Ge3Si3N8 in R3, no. 146, neutral N monovacancy (next to 3 Ge), supercell of 28 atoms
functional: vdW-DF-cx
total spin magnetic moment of the cell: 0.932 Bohr magnetons
largest local spin magnetic moment μ_spin: 0.114 Bohr magnetons